Simulation summary

Compound; Space group; System; Theory; Remark; Result
InP; F-43m; ordered alloy with tin at a site fraction x = 1/8 on the indium sublattice, F-43m In7SnP8 cell, zero net charge, (111)[11-2] shear deformation with all other strains free to relax; r²SCAN; -; "τ_true at shear strain γ = 42% 3.57 GPa; τ_true at shear strain γ = 45.5% 3.60 GPa; τ_true at shear strain γ = 47.2% 3.55 GPa; τ_true at shear strain γ = 49% 3.35 GPa"
surface reaction CHCHCHCHCCHCH(ads) + O(ads) → CHCHCCHCHCHC(ads) + OH(ads) on Rh(100); -; -; harmonic transition-state theory on rev-vdW-DF2; this method missed its lab check on barriers; "log10 of the forward reaction rate per site in s⁻¹ at unit coverages and 200 °C 4.5; log10 of the forward reaction rate per site in s⁻¹ at unit coverages and 300 °C 5.9; log10 of the forward reaction rate per site in s⁻¹ at unit coverages and 400 °C 6.9; log10 of the reverse rate constant in s⁻¹ at 300 °C, per site at unit coverages 3.7"
cubic SrTiO3 (Pm-3m) with Cl at 4.17% of the O positions and a dopant density of 2.1 × 10²¹ /cm³; -; periodic neutral impurities, r2SCAN lattice of the undoped host, spin-orbit coupling neglected; r²SCAN; "not checked against measurements; forms that distort the whole host were lower"; "v_doped/v_undoped (band velocity at the Fermi surface, supercell folding corrected) 1.01; band-unfolding weight on the Fermi surface 91 %; Cl band character at E_F 0.9 %; fraction of the band on the replaced host atom prior to doping, at the Fermi surface 0.1 %"
wurtzite GaN with 2.08% of the anions replaced by As; -; mechanically free, Ga48N47As cell, homogeneous polarity inversion along the layered hexagonal pathway; LDA; "the same calculation in r2SCAN+rVV10 missed its lab check; real films switch at far lower fields"; "intrinsic coercive field from the maximum slope of the switching path, forward 39.1 MV/cm; intrinsic switching field from the maximum slope of the energy path, backward 39.3 MV/cm"
silicon (space group Fd-3m) substitutionally doped with sulfur to 3.9×10²⁰ atoms/cm³ (0.781 atomic percent); -; periodic neutral impurities, r2SCAN lattice of the undoped host, spin-orbit coupling neglected; HSE06 on r2SCAN geometries; "not checked against measurements; its carriers are neither clearly free nor bound"; "conduction electron group velocity as a fraction of the undoped band's at the filling level for one electron per dopant atom, corrected for folding by the dopant superlattice 0.95; fraction of spectral weight remaining in the unfolded conduction band at the one-electron-per-dopant filling level 69 %; S-projected weight of the conduction band at the E_F expected for one electron per dopant 3.3 %; pre-doping CB weight on the replaced atom at E_F for 1 e⁻ per dopant 0.8 %"
Si2N2O; Cmc21; C–C complex (C_N–C_N), charge 0, spin 1, about C1 symmetry, nucleus: O with 2 Si at 1.62 Å, 2.77 Å from the atom with the most spin; r2SCAN on HSE06 geometries; -; "¹⁷O quadrupole coupling constant -4.79 MHz; spin-up minus spin-down electron count in the atom's Voronoi cell 0.032 electrons"
diamond (C); -; Y on a lattice site, charge +2, spin 3/2, about C3v symmetry, nucleus: C with 3 C at 1.50 Å and 1 Y at 2.05 Å, 3.13 Å from the atom with the most spin; HSE06; the ground state is unsure; "principal ¹³C hyperfine coupling constant of smallest magnitude -0.89 MHz; intermediate-magnitude principal value of the ¹³C hyperfine tensor -0.89 MHz; largest-magnitude principal value of the ¹³C hyperfine tensor 9.28 MHz; core-polarization contribution to the ¹³C isotropic hyperfine coupling constant -3.68 MHz"
zinc and hafnium co-doped zinc blende Al0.75Sc0.25N, 2.08 at.% Zn and 2.08 at.% Hf on the cation sublattice; -; zero stress, one Al34Sc12HfZnN48 special quasirandom structure (SQS); GGA-PBEsol; not checked against measurements; lattice constant a 4.509 Å
Ti5Si3; P63/mcm; Sb migration by the interstitial mechanism; r²SCAN; -; "m_Sb, lowest-energy state 0 μ_B; ΔV_rel (ground state) 21.5 Å³; d_min(Sb-Ti) in the lowest-energy configuration 2.69 Å; d_min(Sb-Si) in the lowest-energy configuration 3.04 Å"
α-Al2O3; R-3c; Si atom occupying an Al lattice site, total magnetic moment 1 μB for q = 0 and 0 μB for q = -1, metastable configuration at q = 0; DD-r2SCAN + one-dimensional multiphonon theory with HSE06 coupling; "it has rearranged away from the named sites; one charge is never the lowest (negative U); such values missed their lab check badly, and real capture can be far faster"; electron capture cross-section σ_n at 300 K via direct multiphonon emission, defect charge q = 0 before capture 1e-14 cm²
HfO2; -; lattice O atom given an initial recoil energy, baddeleyite-type monoclinic phase with a < b < c and β = 99°, 192-atom cell, T = 0 K, primary knock-on atom bonded to 4 Hf, launched ~3° off [100] and 61° from head-on with a bonded neighbour, aimed to miss the O atom 2.8 Å ahead by 1.1 Å; r2SCAN molecular dynamics; this method missed its lab check in oxides; "minimum recoil energy to leave any persistent lattice defect 41.0 eV; displacement threshold T_d for generating any Frenkel pair 41.0 eV"
gaseous Sb(NEtMe)2(OH); -; name: bis(ethylmethylamido)(hydroxo)antimony; ωB97M-V//ωB97X-D3(BJ); not checked against measurements; "vertical ionization energy 7.83 eV; IE_ad 7.17 eV"
aluminum grain boundary diffusion in fcc copper at the Σ9 (114)[1-10] symmetric tilt GB; -; -; r²SCAN; this method missed its lab check; "Al–V pair migration energy along [1-10] (Cu sites) 0.67 eV; Al–V pair migration energy along [22-1] (Cu sites) 0.75 eV; Al interstitial/interstitialcy migration energy, [1-10] direction 0.54 eV"
beta-Ga2O3; C2/m; Zn–Al complex (Zn_Ga–Al_Ga), charge 0, spin 1/2, on the Ga site with 4 O at a mean 1.84 Å and the Ga site with 6 O at a mean 2.00 Å, about C1 symmetry, nucleus: Ga with 6 O at 1.93 to 2.09 Å, 3.43 Å from the atom with the most spin; PBEsol on HSE06 geometries; the isotropic part lacks core polarization; "⁶⁹Ga isotropic hyperfine coupling -18.0 MHz; anisotropic part (A∥ − a_iso)/2 of the ⁶⁹Ga hyperfine interaction 0.34 MHz"
bixbyite In2O3; -; Te atom occupying an O lattice site, total magnetic moment 1 μB for q = +3 and 0 μB for q = +2, metastable configuration at q = +2; HSE06; "it has rearranged away from the named sites; one charge is never the lowest (negative U); the host also self-traps holes; such energies were too low in their lab check"; vertical optical emission energy, defect to valence band, charge +2 before capture 0.61 eV
GaN; -; H–Fe complex (H_i–Fe_Ga), total magnetic moment 5 μB for q = +1 and 4 μB for q = 0, metastable configuration at q = 0; HISS; "a lower electronic state was found; such values missed their lab check"; "vertical luminescence energy for conduction-band electron capture, initial defect charge +1 1.44 eV; vertical photoionization energy for electron emission from charge state 0 3.23 eV; vertical optical emission energy, defect to valence band, charge 0 before capture 0.83 eV; vertical photoionization energy for hole emission from charge state +1 2.62 eV"
wurtzite AlN; P63mc; Ca on Al's site next to O on N's site, charge 0, atom: Ca with 4 N at 2.18 to 2.92 Å and 1 O at 2.21 Å, part of the defect; r2SCAN ΔSCF; such values missed their lab check, which had only other elements; "ΔE_B(Ca 2p) relative to Ca_Al (q = -1) 1.11 eV; initial-state component of the Ca 2p XPS chemical shift, referenced to calcium substituting for aluminum in the -1 charge state 1.08 eV; final-state contribution to the Ca 2p core-level shift relative to Ca on the Al site in charge state -1 0.03 eV"
adsorbate-free Mo(110); -; one impact of a neutral 25 eV Xe atom, incidence along the surface normal, lateral distance 0.87 Å to an Mo at the top and 0.84 Å to an Mo 2.1 Å below the top, slab temperature 0 K, at peak projectile force; RPBE on r2SCAN geometries; "not checked against measurements; one trajectory, not a mean"; potential energy relative to the slab at rest and the projectile at infinity 11.02 eV
gaseous CuS; -; name: copper monosulfide; G0W0@ωB97X-D3(BJ)//ωB97X-D3(BJ); not checked against measurements; "binding energy of the occupied level numbered 7 from the HOMO, degenerate sets counted once 11.5 eV; binding energy of the occupied level numbered 8 from the HOMO, degenerate sets counted once 11.7 eV; binding energy of the occupied level numbered 9 from the HOMO, degenerate sets counted once 11.7 eV; binding energy of the occupied level numbered 10 from the HOMO, degenerate sets counted once 19.6 eV; binding energy of the occupied level numbered 11 from the HOMO, degenerate sets counted once 20.7 eV"
gaseous NbF5(AsH3); -; name: (arsine)pentafluoroniobium; binary-encounter-Bethe (BEB) theory on G0W0 levels//ωB97X-D3(BJ); not checked against measurements; "total ionization cross section at an incident electron energy of 12 eV 0.0277 Å²; total ionization cross section at an incident electron energy of 15 eV 0.413 Å²; total ionization cross section at an incident electron energy of 20 eV 3.01 Å²; total ionization cross section at an incident electron energy of 30 eV 7.56 Å²; total ionization cross section at an incident electron energy of 50 eV 12.0 Å²; total ionization cross section at an incident electron energy of 70 eV 13.7 Å²"
reaction Ni(EtCp)2* → Ni(EtCp)* + (EtCp)* on Al/Ni-terminated NiAl(110) precovered with 11.0 H per nm²; -; in-plane cell area 1.64 nm²; rev-vdW-DF2; -; "length of the breaking Ni-C bond in the transition state 2.01 Å; rigid-slab imaginary frequency at the first-order saddle point, given as a positive number 12 cm^-1; q_ads(TS), net Bader charge -0.59 e; ZPE correction to the forward barrier -0.09 eV"
the gas-phase ion-pair formation e⁻ + NbCl5(OH2) → NbCl5⁻ + H2O⁺ + e⁻; -; -; CCSD(T)//ωB97X-D3(BJ); not checked against measurements; thermodynamic energy threshold E_thr at 0 K 9.96 eV
aqueous Si–Si oxidation with ClO⁻ as the oxidant at the SiF2-Si edge unit of a Si(100) cluster model (ten-atom Si cage, dangling bonds saturated with hydrogen); -; concerted oxidation with 3 additional explicit waters, etchant concentration 1 mol L⁻¹; r2SCAN-D4/SMD//B3LYP-D4; "this method missed its lab check; the change with temperature is unreliable; rough, as its top isn't a saddle; only the oxidant's O transfer was searched, and its Cl transfer may be much faster"; log10 of the per-bond transition state theory rate in s⁻¹ at 80 °C in 1 M etchant 6.0
aqueous-phase deprotonation step [Ru(SO4)(H2O)5] → [Ru(SO4)(OH)(H2O)4]⁻ + H⁺; -; ligand, in any protonation state: sulfate; PBE0-D3(BJ)/SMD//B3LYP-D4 with no outer waters and a literature proton hydration energy; "the same calculation in ωB97M-V/SMD missed its lab check; the method's mean absolute error on like measurements is 4.1 log units; a structure keeps a stray imaginary mode"; dissociation constant (pKa, 25 °C) 13.9